First-principles data

According to DFT-r2SCAN, monoclinic TaMo4 in C2/m has a mean distance d_avg of the 8 nearest atoms from the Ta site of 2.767 Å.
According to DFT-r2SCAN, Nb3Ta7 in C2/m has a mean distance d_avg of the 8 nearest atoms from the Ta site of 2.864 Å.
At the rev-vdW-DF2 level, monoclinic TaPt2Se4Te2 in Cm shows a mean distance d_avg of the 8 nearest atoms from the Ta site of 2.769 Å.
According to DFT-r2SCAN, monoclinic NbTa4Mo in C2/m has a mean distance d_avg of the 8 nearest atoms from the Ta site of 2.852 Å.